Calculated properties

single germanium vacancy near the boundary between SiO2 and (001) Si0.75Ge0.25 pseudomorphically strained to silicon, 2.1 Å into Si0.75Ge0.25 from interface no. 1, site having 1 Ge and 3 Si atoms as bonding partners
functional: DFT-HSE06
remark: one site in one model; shallow levels aren't counted; the defect moves or rebonds away from this site; includes a wider rearrangement of the stack
stable defect charge at E_F − E_V = 0, with E_V that of Si0.75Ge0.25: 0.00 e
stable charge state at the CBM of Si0.75Ge0.25: -2 e

interstitial H near the Si0.75Ge0.25/Si(001) interface, with the Si0.75Ge0.25 pseudomorphic, 8.3 Å into the Si0.75Ge0.25 from interface 1, 2 Si neighbours at charge +1, 1 Si at charge -1
functional: TASK
remark: one site in one model; shallow levels aren't counted
stable defect charge at E_F − E_V = 0, with E_V that of Si0.75Ge0.25: 1 e
stable charge state at the CBM of Si0.75Ge0.25: -1 e

a Si vacancy with added 2 H near the interface of HfO2/SiO2 on Si0.75Ge0.25(001) strained to Si, 3.1 Å into the Si0.75Ge0.25 from interface 1, the upper (001) face of Si0.75Ge0.25 against SiO2
functional: TASK
remark: one site in one model; shallow levels aren't counted
stable defect charge at E_F − E_V = 0, with E_V that of Si0.75Ge0.25: 0.00 e
stable charge state at the CBM of Si0.75Ge0.25: -1 e